DFT results

With HSE, we obtain for the (100) surface of Ti3SnC (P4/mbm) (8.9 Å film) (remark: doubtful: it includes the strain energy of another functional's geometry) a surface energy of 2.07 J/m².

With GGA-PBEsol, we obtain for ZrHfO₄ (1 1 0) (I4₁/amd) (slab thickness = 3.6 Å) a surface energy of 1.00 J/m².

With r²SCAN, we obtain for InZr₄C₂S (11-20) (P-6m2) (slab thickness = 5.0 Å) a surface energy of 2.17 J/m².

With r²SCAN, we obtain for LuRbFr₂F₆ (1 1 0) (Fm-3m) (slab thickness = 10.2 Å) a surface energy of 0.29 J/m².